Calculated properties

MgF2 in Pbcn, (010) surface, ending in 2 F over Mg, from the bulk band edges
functional: DFT (r2SCAN)
electron affinity: 1.1 eV

ZrP2O7 in Pnnm, N replacing O (N_O), site 2c at 0 0.5 0
functional: hybrid DFT (HSE06)
remark: The perfect crystal gains by a distortion that a defect or a carrier set off in another calculation, so it is probably unstable at 0 K, and these numbers are for the undistorted form
transition level above valence band (+1/0): 0.93 eV
transition level below conduction band (+1/0): 5.14 eV
transition level above valence band (0/-1): 2.12 eV
transition level below conduction band (0/-1): 3.95 eV

β-TeO3, interstitial Li (Li_i)
functional: r2SCAN with HSE06 band edges
transition level above valence band (+1/0): 2.88 eV
transition level below conduction band (+1/0): 0.05 eV

AlN in F-43m, interstitial Al, in the growth that favours it most
functional: r2SCAN with HSE06 band edges
remark: further charges may be stable
formation energy with Fermi level in mid gap: 3.64 eV